{"formula": "SrPd2ZnAl", "sg": "I-4m2", "case": "(100) surface plane, thickness t = 8.3 Å", "xc": "LDA", "remark": "doubtful: it includes the strain energy of another functional's geometry", "surface energy γ [J m⁻²]": 1.2}
{"formula": "Ti2Pd3", "sg": "Cmcm", "case": "(110) surface, 4.4 Å film", "xc": "SevenNet-0 (machine-learned potential)", "surface energy γ [J m⁻²]": 1.3}
{"formula": "Sc3GaO", "sg": "P63/mmc", "case": "(10-10) surface, 15.8 Å film", "xc": "r2SCAN+rVV10", "surface energy γ [J m⁻²]": 1.5}
{"formula": "BaMnRuP2", "sg": "I-4m2", "case": "(100) surface plane, thickness t = 3.9 Å", "xc": "WC", "remark": "doubtful: it includes the strain energy of another functional's geometry", "surface energy γ [J m⁻²]": 1.5}
{"formula": "Fe3Ni2", "sg": "Pmna", "case": "(100) surface, 8.0 Å film", "xc": "HSE", "remark": "doubtful: it includes the strain energy of another functional's geometry", "surface energy γ [J m⁻²]": 2.0}
{"formula": "SrNi2Ge2", "sg": "I4/mmm", "case": "(101) surface, 11.5 Å film", "xc": "r²SCAN", "surface energy γ [J m⁻²]": 1.1}
{"formula": "ScNi2Ge2", "sg": "I4/mmm", "case": "(100) surface plane, thickness t = 7.7 Å", "xc": "HSE", "remark": "doubtful: it includes the strain energy of another functional's geometry", "surface energy γ [J m⁻²]": 1.6}
{"formula": "beta-RbCuC2", "case": "(110) surface plane, thickness t = 12.6 Å", "xc": "HSE", "surface energy γ [J m⁻²]": 0.1}
{"formula": "cubic magnesium germanide", "case": "(110) surface plane, thickness t = 11.2 Å", "xc": "HISS", "remark": "doubtful: it includes the strain energy of another functional's geometry", "surface energy γ [J m⁻²]": 0.9}
{"formula": "FeCo5Al4", "sg": "P4/mmm", "case": "(110) surface plane, thickness t = 8.0 Å", "xc": "r²SCAN", "remark": "doubtful", "surface energy γ [J m⁻²]": 2.4}
{"formula": "MnPt2Cu6", "sg": "C2/m", "case": "(100) surface, 15.8 Å film", "xc": "r²SCAN", "remark": "not the ground state", "surface energy γ [J m⁻²]": 1.9}
{"formula": "BaMnFeP2", "sg": "I-4m2", "case": "(100) surface, 7.6 Å film", "xc": "MACE-MPA-0 (machine-learned potential)", "surface energy γ [J m⁻²]": 1.2}
{"formula": "In5Sn6", "sg": "C2/m", "case": "(110) surface, 10.8 Å film", "xc": "GGA-PBEsol", "surface energy γ [J m⁻²]": 0.4}
{"formula": "C14 Laves phase UNi2", "case": "(10-10) surface plane, thickness t = 4.2 Å", "xc": "SevenNet-0 (machine-learned potential)", "surface energy γ [J m⁻²]": 1.7}
{"formula": "Au2In6Sn", "sg": "P-3m1", "case": "(10-10) surface plane, thickness t = 4.0 Å", "xc": "r²SCAN", "surface energy γ [J m⁻²]": 0.6}
{"formula": "Sc3NO3", "sg": "P21/m", "case": "(010) surface plane, thickness t = 7.8 Å", "xc": "GGA-PBEsol", "surface energy γ [J m⁻²]": 2.0}
{"formula": "Rh4NiZn", "sg": "C2/m", "case": "(100) surface, 13.0 Å film", "xc": "r2SCAN+rVV10", "surface energy γ [J m⁻²]": 2.3}
{"formula": "HfNiAuAl", "sg": "P-3m1", "case": "(10-10) surface, 11.0 Å film", "xc": "MACE-MPA-0 (machine-learned potential)", "surface energy γ [J m⁻²]": 1.9}
{"formula": "Sr2PdIn2Sn4", "sg": "I4/mmm", "case": "(101) surface, 17.0 Å film", "xc": "SevenNet-l3i5 (machine-learned potential)", "surface energy γ [J m⁻²]": 0.5}
{"formula": "BaSrPt2Ga2", "sg": "P-3m1", "case": "(11-20) surface plane, thickness t = 8.7 Å", "xc": "optB88-vdW", "remark": "doubtful: it includes the strain energy of another functional's geometry", "surface energy γ [J m⁻²]": 0.9}
{"formula": "InGaAl3P5", "sg": "Imm2", "case": "(100) surface plane, thickness t = 7.8 Å", "xc": "optPBE-vdW", "remark": "doubtful: it includes the strain energy of another functional's geometry", "surface energy γ [J m⁻²]": 0.9}
{"formula": "YRh2PdGa4", "sg": "R-3m", "case": "(11-20) surface plane, thickness t = 10.5 Å", "xc": "PET-MAD-S 1.6 (machine-learned potential)", "surface energy γ [J m⁻²]": 1.5}
{"formula": "Ni3InAl2", "sg": "P4/mmm", "case": "(101) surface plane, thickness t = 11.1 Å", "xc": "LDA", "remark": "doubtful: it includes the strain energy of another functional's geometry", "surface energy γ [J m⁻²]": 2.1}
{"formula": "CoCu4Al5", "sg": "C2/m", "case": "(100) surface plane, thickness t = 15.0 Å", "xc": "r2SCAN+rVV10", "remark": "doubtful: it includes the strain energy of another functional's geometry", "surface energy γ [J m⁻²]": 2.0}
{"formula": "InGaAl2O6", "sg": "C2/c", "case": "(001) surface plane, thickness t = 5.2 Å", "xc": "WC", "remark": "doubtful: it includes the strain energy of another functional's geometry", "surface energy γ [J m⁻²]": 1.3}
{"formula": "FrCdP", "sg": "P4/nmm", "case": "(100) surface, 11.2 Å film", "xc": "GGA-PBEsol", "surface energy γ [J m⁻²]": 0.4}
{"formula": "Zr4Ru", "sg": "I4/m", "case": "(100) surface plane, thickness t = 11.7 Å", "xc": "HSEsol", "remark": "doubtful: it includes the strain energy of another functional's geometry", "surface energy γ [J m⁻²]": 2.2}
{"formula": "NaICl2", "sg": "P63/mmc", "case": "(10-10) surface, 15.2 Å film", "xc": "r²SCAN", "surface energy γ [J m⁻²]": 0.1}
{"formula": "SrPd2InSi", "sg": "P4/nmm", "case": "(100) surface, 8.7 Å film", "xc": "r²SCAN", "surface energy γ [J m⁻²]": 0.9}
{"formula": "PtPd8As2", "sg": "C2/m", "case": "(110) surface plane, thickness t = 11.5 Å", "xc": "LDA", "remark": "doubtful: it includes the strain energy of another functional's geometry", "surface energy γ [J m⁻²]": 1.9}
{"formula": "HfCo6Si6", "sg": "P6/mmm", "case": "(10-11) surface, 7.3 Å film", "xc": "GGA-PBEsol", "surface energy γ [J m⁻²]": 2.3}
{"formula": "La2NiPtO6", "sg": "P21/c", "case": "(010) surface, 5.7 Å film", "xc": "MACE-MPA-0 (machine-learned potential)", "surface energy γ [J m⁻²]": 1.1}